First-principles data

mBEEF gives a slab model of the (110) surface of Ag2HfZr (around 7 angstroms thick, outermost zirconium swapped out for lutetium) an electronic density of states near the Fermi level (within about 0.2 eV) of 0.808 states/eV per atom. SOGGA gives the (100) surface of InGeTe3 (P21/m) (11.1 Å film) an electronic density of states near the Fermi level (within about 0.2 eV) of 0.398 states/eV per atom. HSE06 predicts that a sheet of Ag2TcI6 (R-3) (2 layers) (remark: doubtful: the average over energy may be far from the value at the Fermi level itself, and can even change the other way) has an electronic density of states near the Fermi level (within about 0.2 eV) of 0.809 states/eV per atom. MGGAC predicts that the (010) surface of HfTiSi (Pnma) (9.1 Å film) has an electronic density of states near the Fermi level (within about 0.2 eV) of 0.852 states/eV per atom. r²SCAN+SOC gives WPd5Cu4 (P4/mmm) an electronic density of states near the Fermi level (within about 0.2 eV) of 0.559 states/eV per atom. HSE12 predicts that the tetragonal Ir2Sc3Zn(101) surface (P4/mmm, tetragonal) (thickness t = 12.1 Å) has an electronic density of states near the Fermi level (within about 0.2 eV) of 0.352 states/eV per atom. LDA gives the orthorhombic InTi(001) surface (Pmma, orthorhombic) (thickness t = 10.2 Å) an electronic density of states near the Fermi level (within about 0.2 eV) of 1.552 states/eV per atom. rMS-RPBEl gives a slab model of the (10-10) surface of BaGa5 (around 8 angstroms thick, outermost gallium swapped out for aluminum) (remark: doubtful) an electronic density of states near the Fermi level (within about 0.2 eV) of 0.264 states/eV per atom. BLYP predicts that the (10-10) surface of CoPdSn2 (P-3m1) (10.2 Å film) has an electronic density of states near the Fermi level (within about 0.2 eV) of 0.705 states/eV per atom. HSE06 predicts that the tetragonal NbSc2Si2(101) surface (P4/mbm, tetragonal) (thickness t = 13.0 Å) has an electronic density of states near the Fermi level (within about 0.2 eV) of 0.521 states/eV per atom. HSE06 predicts that the tetragonal Co4Sc5Sn(110) surface (P4/mmm, tetragonal) (thickness t = 8.7 Å) has an electronic density of states near the Fermi level (within about 0.2 eV) of 0.355 states/eV per atom and a spin polarization P close to the Fermi level of 3.51 %. PBEsol gives the (100) surface of Mn3P (I-4) (8.8 Å film) (remark: doubtful) an electronic density of states near the Fermi level (within about 0.2 eV) of 0.975 states/eV per atom, a spin polarization P close to the Fermi level of -9.70 % and a largest on-site spin moment of 3.346 Bohr magnetons.